{"compound": "Cd4Zn2Se3STe2", "space_group": "C2, #5", "method": "HSE06", "calculated energy gap [eV]": 1.43}
{"compound": "Be2HgZnTe4", "space_group": "P3m1", "method": "MGGAC", "electron band mass [m_0]": 0.52}
{"compound": "GaAl3P3Sb", "space_group": "Amm2", "method": "r2SCAN", "atomic volume [Å3/atom]": 22.5}
{"compound": "Ba2Bi3", "space_group": "Immm, #71", "system": "biaxially strained by -1% in the (001) plane", "method": "MACE-MPA-0 (machine-learned potential)", "strain energy [meV per atom]": 2.048, "mean in-plane stress σ∥ (positive = tensile) [GPa]": -0.833}